DFT results

Crystal & Case & Functional & Remark & Reactive adsorption energy from the gas (negative if exothermic) [eV] \\
\hline
H$_2$O adsorbed at bare 4H-SiC (11$\bar{2}$0) & coverage 0.93 per nm², reacted: split into OH (on Si) and H (on C), 1 O-H bond opened & ωB97M-V//r2SCAN+rVV10 & the same calculation in r2SCAN+rVV10 missed its lab check; other products may be lower & -3.44 \\